third transition state in the aqueous cleavage of the Ge-Ge bond of Ge(OH)F2-GeH3 (a cluster model of germanium) by HF2⁻, 3 further explicit waters, etchant at 1 mol/L, associative path; at this point: Ge-Ge breaks and H transfer; ωB97M-V/SMD//B3LYP-D4; Wiberg bond order between the central Ge and the leaving Ge: 0.05; net atomic charge of the germanium centre from intrinsic atomic orbitals: 1.90 e; net atomic charge of the leaving Ge from IAO population analysis: -0.39 e